We ran TASK on an O vacancy with extra NH, near the a-HfO2/a-In3GaZn2O8 interface (0.5 Å into the a-In3GaZn2O8 from interface 1) (remark: one site in one model; one charge is only metastable; the glass itself may hold the carrier; the passivant doesn't stay bonded at the defect; the same calculation in HSE06 missed its lab check) and found that its transition level above valence band of amorphous In3GaZn2O8 (+1/0) is -0.72 eV.
When oxygen vacancy near the a-Al2O3/a-In3GaZn2O8 interface (mixed Ga/In/Zn coordination (1/1/1), 2.8 Å inside a-In3GaZn2O8 from interface 2) is calculated with DFT (r2SCAN) (remark: one site in one model; one charge is only metastable; the glass itself may hold the carrier; includes a wider rearrangement of the stack; not converged with the cell's size; the same calculation in HSE06 missed its lab check), the transition level above valence band of amorphous In3GaZn2O8 (+1/0) is 1.30 eV.